| Formula | Space group | Functional | Result |
|---|---|---|---|
| Au4Ga2Sn | R-3m | r2SCAN | states at Fermi level with spin-orbit coupling 0.37 per eV per atom |
| Au₂Mg₃Sc | Pmc2₁ | r2SCAN | states at Fermi level with spin-orbit coupling 0.50 per eV per atom |
| Ta2W3Mo2 | C2/m | r2SCAN | states at Fermi level with spin-orbit coupling 0.43 per eV per atom |
| InIrNiSc | F4̄3m | r2SCAN | states at Fermi level with spin-orbit coupling 0.59 per eV per atom |
| Ni3PdPt | C2/m | r2SCAN | states at Fermi level with spin-orbit coupling 0.94 per eV per atom |
| AgNbPt₆ | P4/mmm | r2SCAN | states at Fermi level with spin-orbit coupling 0.77 per eV per atom |
| InPd₄Sn₁₂ | Im3̄ | r2SCAN | states at Fermi level with spin-orbit coupling 0.39 per eV per atom |
| LaPtZr | P4/nmm | r2SCAN | states at Fermi level with spin-orbit coupling 0.81 per eV per atom; cohesive energy with spin-orbit coupling 5.77 eV/atom |
| Mg2Pd3Sn | P-3m1 | r2SCAN | states at Fermi level with spin-orbit coupling 0.33 per eV per atom |
| AuGa₆Y | P4/mmm | r2SCAN | states at Fermi level with spin-orbit coupling 0.19 per eV per atom |
| In₂La₃NiRh₂Sn | Amm2 | r2SCAN | states at Fermi level with spin-orbit coupling 0.60 per eV per atom |
| Co₉NbTa₂ | R3̄m | r2SCAN | states at Fermi level with spin-orbit coupling 0.74 per eV per atom; cohesive energy with spin-orbit coupling 5.32 eV/atom |